When Ti₃Ge(100) (I-4)/sodium hydride (100) (Fm-3m) is calculated with r2SCAN+rVV10, the shortest interatomic distance across the interface is 1.91 Å and the interface dipole is 1.93 eV.
When SmRh(111) (Pm-3m)/Sb₂Te₂Se(0001) (R-3m) is calculated with r2SCAN+rVV10 (remark: this method failed a lab check: work of separation), the separation work is 1.74 J m⁻².